Calculated properties

Y4Zr3O12 (space group P-1), Y vacancy, site 2i at 0.3 0.13 0.61 | r²SCAN with HSE06 band edges (remark: further charges may be stable) | FWHM at room temperature of the luminescence from electron capture by a centre of charge -2: 0.72 eV
magnesium mercury cadmium sulfide (Mg2HgCdS4) (space group I-42m), Li dopant on a Hg site | r²SCAN with HSE06 band edges | FWHM at room temperature of the luminescence from electron capture by a centre of charge 0: 0.51 eV